First-principles data

- Na₂MnFeH₆ in P3̄m1: GGA-PBE total magnetic moment per atom 0.00 μ_B/atom
- Y₆C₂I₇ in C2/m: r2SCAN+rVV10 total magnetic moment per atom 0.05 μ_B/atom
- Ag₅Ge₂Cl₉ in P1̄: r²SCAN E_form -0.69 eV/atom
- FeF₄ in Cmce: r2SCAN+U E_form -2.08 eV/atom
- defect chalcopyrite CdGa2S4 in I-4: GGA-PBE total magnetic moment per atom 0.00 μ_B/atom
- Na₄WO₅ in P1̄: GGA-PBE E_form -1.98 eV/atom
- N2O3 in P212121: r2SCAN+D4 total magnetic moment per atom 0.00 μ_B/atom
- Sm₂MgGa₂ in P4/mbm: GGA-PBE atomic volume 24.8 Å³/atom
- B2 IrAl in Pm3̄m: r²SCAN atomic volume 13.4 Å³/atom
- KMg(CO₃)(HCO₃) in P1: PBE0 theoretical minimum direct energy gap 6.72 eV, crystallographic density Dx 2.12 g cm⁻³, energy relative to the most stable decomposition products 54 meV per atom
- La2I5 in P21/m: r2SCAN+rVV10 theoretical minimum direct energy gap 0.69 eV
- NaMnTiI₆ in P312, double counting: following, kelvin: 600: PBEsol+DMFT at 600 K, paramagnetic paramagnetic DFT+DMFT gap 0.5 eV, largest long-lived local moment of the paramagnet along a single axis from dynamical mean-field theory 4.8 Bohr magnetons, largest equal-time local moment along one axis in DMFT 4.86 Bohr magnetons
- InGaTe₂ in C2/m: r²SCAN E_form -0.44 eV/atom
- CoTeO₄ in Pnc2: r2SCAN+U+rVV10 largest site-resolved magnetic moment 2.61 Bohr magnetons, net magnetization 0.00 T, energy change from FM to the most stable non-FM ordering -9 meV per magnetic atom
- K₃MnTe₄Br in I4/mcm: GGA-PBE theoretical energy gap 0.17 eV
- RaSrLuTaO₆ in R3: r²SCAN crystallographic density Dx 8.72 g cm⁻³, energy relative to the most stable decomposition products 27 meV per atom, cohesive energy Ec 6.68 eV/atom
- CaNiMn₂O₅ in P2₁/m: r²SCAN theoretical minimum direct energy gap 1.35 eV
- K₃BP₂ in C2/c: GGA-PBE crystallographic density Dx 1.77 g cm⁻³, energy relative to the most stable decomposition products -71 meV per atom, cohesive energy Ec 3.05 eV/atom [experiment: K3BP2 (monoclinic): density 1.802 g/cm³ (single crystal, X-ray density)]
- BiTeClO₂(TeO₃) in Cm: r2SCAN+rVV10 atomic volume 18.0 Å³/atom
- RbLaTiO4 in P4/nmm: HSE theoretical minimum direct energy gap 4.22 eV, crystallographic density Dx 5.38 g cm⁻³
- Cs₅FeO₄ in I4̄: GGA-PBE theoretical energy gap 0.00 eV
- BaGeOTeS in P212121: HSE06+D3 theoretical energy gap 3.01 eV
- LiBS₂O₈ in P4̄: DD-r2SCANH theoretical energy gap 11.69 eV
- NaCaHoH₆ in P6̄: r²SCAN E_form -0.63 eV/atom
- KNiFeF₆ in F4̄3m: r2SCAN+U largest site-resolved magnetic moment 4.07 Bohr magnetons, net magnetization 0.29 T, energy change from FM to the most stable non-FM ordering -104 meV per magnetic atom
- Li₂ZnSiS₄ in I4̄2m: HSE theoretical minimum direct energy gap 4.08 eV, crystallographic density Dx 2.55 g cm⁻³
- Bi₆Cd₃Te₂Cl₈ in C2/m: r2SCAN+rVV10 total magnetic moment per atom 0.00 μ_B/atom
- K₃Fe₂S₄ in P2₁/m: r²SCAN crystallographic density Dx 2.58 g cm⁻³, energy relative to the most stable decomposition products 53 meV per atom, cohesive energy Ec 3.71 eV/atom
- Fe4Rh in I4/m: r²SCAN crystallographic density Dx 8.75 g cm⁻³, energy relative to the most stable decomposition products 7 meV per atom, cohesive energy Ec 4.95 eV/atom, DOS at the Fermi level 0.44 per eV per atom
- CoMnFeF₆ in Cm: r2SCAN+U energy relative to the most stable decomposition products 40 meV per atom
- Ti₄CCl₄ in P2/m: r2SCAN+D4 atomic volume 17.3 Å³/atom
- Y₂Ge₂O₇ in C2/m: GGA-PBE total magnetic moment per atom 0.00 μ_B/atom